Crystal  Symmetry  System  Method  Result
MgCdZn2O4  Amm2  +2.4% biaxial strain parallel to (001), zero out-of-plane strain  MACE-MPA-0+D3(BJ) (machine-learned potential)  elastic strain energy 11.09 meV atom⁻¹; average in-plane normal stress (+ tensile, − compressive) 5.156 GPa
GaInN2  R-3m  -3.6% biaxial strain parallel to (0001), zero out-of-plane strain  GFN1-xTB (tight binding)  elastic strain energy 32.45 meV atom⁻¹; average in-plane normal stress (+ tensile, − compressive) -12.46 GPa
HfTiO4  I-4m2  +1% biaxial strain in the (110) plane  LDA  elastic strain energy 1.409 meV atom⁻¹; average in-plane normal stress (+ tensile, − compressive) 2.006 GPa
Hf3SiO8  Pmmm  -  PBEsol  calculated band gap Eg 1.50 eV